DFT results

ScCrS3 (R-3), neutral vacant Sc site (VSc), 30-atom cell, from the pure elements by DFT-HSE06 => energy of formation 8.54 eV
CsHg2InTe4 (I222), neutral native Hg interstitial (Hg_{i}), 32-atom cell, from the pure elements by PET-OMat-S (machine-learned potential) => energy of formation 0.06 eV
AgCu3In (P-1), neutral In-on-Cu antisite (InCu) (site 4 of 4), 30-atom cell, from the pure elements by DFT-HSE06 (remark: doubtful: it includes the strain energy of another functional's geometry) => energy of formation 0.45 eV
Ga5Al3As4Sb4 (Cm), neutral vacant As site (VAs) (site 2 of 4), 32-atom cell, from the pure elements by DFT-r2SCAN (remark: doubtful) => energy of formation 3.45 eV
MnTe2S6 (C2/m), neutral native Te interstitial (Te_{i}), 27-atom cell, from the pure elements by rVV10 => energy of formation 1.80 eV
ZrTi3Zn8 (P3m1), neutral vacant Ti site (VTi) (next to 3 Ti, 12 Zn and 1 Zr), 36-atom cell, from the pure elements by r2SCAN+D3(BJ)-ATM => energy of formation 2.71 eV
Fe3CoP4 (Pm), neutral vacant P site (VP) (site 3 of 4), 32-atom cell, from the pure elements by DFT-PBEsol => energy of formation 3.58 eV
Mg2ZrSnO6 (R3), neutral vacant Mg site (VMg) (site 2 of 2), 40-atom cell, from the pure elements by LAK (remark: doubtful: it includes the strain energy of another functional's geometry) => energy of formation 9.14 eV